{"formula": "thermal ALD of Ir on Ir(100) from IrCp(CO)2, then O3", "case": "doses: 10 Pa for 2 s then 100 Pa for 10 s, with 5 s purges", "xc": "a mean-field microkinetic model on optB88-vdW//rev-vdW-DF2 (worse than guessing on published processes)", "remark": "this model missed its lab check; the precursor already loosens a ligand as it lands; the model has no sink for the precursor's carbon, so any that stays limits growth; self-limited growth", "net Ir growth per cycle (100 °C) [atoms/nm²]": 4.8, "net Ir growth per cycle (200 °C) [atoms/nm²]": 4.5, "net Ir growth per cycle (300 °C) [atoms/nm²]": 4.8}